PBEsol on HSE06 geometries run on 4H-SiC, defect pair of a Sc atom occupying a Si lattice site and interstitial F, 4H polytype, charge -1, spin 1/2, on the quasi-cubic site of Si, about C1 symmetry, nucleus: Si with 4 C at 1.87 to 1.89 Å, 4.38 Å from the atom with the most spin (remark: this charge is never the stable one) finished: net spin on the atom (in its Voronoi cell) = 0.017 electrons
PBEsol on rescaled r²SCAN geometries run on Al₃Hf (space group I4/mmm, tetragonal), free-standing wire, 0.48 nm across and running along [110],, D022 structure, 6 atoms per repeat, as Al4Hf2 (remark: partly reconstructed from the ideal cut) finished: density of states at the Fermi level = 0.490 states/(eV atom)
r²SCAN+rVV10//rev-vdW-DF2 run on the reaction NiCp(NO)* → Ni(cyclo[CCHCHCHCH])(NO)* + H* on Al/Ni-terminated NiAl(110) precovered with 22.4 Ni per nm², 0.94 nm² cell (remark: the same calculation in rev-vdW-DF2 missed its lab check on clean surfaces' barriers; the surface itself rearranges; may include the slab's own magnetism; the layer rearranges into a higher form than its reference, and a lower one may exist) finished: energy of the transition state relative to the gas-phase reactant = -2.59 eV
PBEsol on HSE06 geometries run on w-AlN, Sn atom occupying an Al lattice site, charge 0, spin 1/2, about Cs symmetry, nucleus: N with 3 Al at 1.85 to 1.88 Å and 1 Sn at 2.16 Å, 2.16 Å from the atom with the most spin, mean of 3 alike (remark: this charge is never the stable one) finished: isotropic ¹⁴N hyperfine coupling a = 64.4 MHz, axial ¹⁴N hyperfine coupling b (A∥ = a + 2b) = 6.38 MHz, quadrupole coupling eQVzz/h of ¹⁴N = 1.17 MHz, net spin on the atom (in its Voronoi cell) = 0.141 electrons
RPBE on rescaled r²SCAN geometries run on Ni2Al3 (space group P-3m1), free-standing 0.84 nm diameter [0001] nanowire, 20 atoms per repeat, as Al12Ni8, 300 K, current along the wire (remark: not checked against measurements) finished: ballistic conductance (Fermi level shifted by -0.2 eV) = 4.87 G₀, ballistic conductance (Fermi level shifted by -0.1 eV) = 5.81 G₀, ballistic conductance (Fermi level shifted by +0.1 eV) = 5.89 G₀, ballistic conductance (Fermi level shifted by +0.2 eV) = 5.45 G₀
HISS run on V_As–F pair near the Al₂O₃/In₀.₅Ga₀.₅As(001) heterointerface, cation-terminated substrate, 4.9 Å into the In0.5Ga0.5As from interface 1, the upper cation-terminated (001) face of In0.5Ga0.5As against Al2O3 (remark: one site in one model; includes a wider rearrangement of the stack; the same calculation in HSE06 missed its lab check) finished: transition level above valence band of In0.5Ga0.5As (+2/0) = 0.67 eV
r²SCAN+rVV10 run on polar orthorhombic (Pca21) Hf0.25Zr0.75O2 with Sr on 6.25% of the cation sites and compensating vacancies on 3.12% of the O sites, stress-free, one quasi-random Zr23Hf7Sr2O62 cell, lowest unconstrained path found for polarization reversal in 32 formula units (remark: not checked against measurements) finished: switching barrier = 22.8 meV per formula unit
PBEsol on r²SCAN geometries run on Ta₂C (space group P-3m1, trigonal), Be atom occupying a Ta lattice site (remark: not checked against measurements) finished: solution energy (against bulk Be and bulk Ta) = 3.39 eV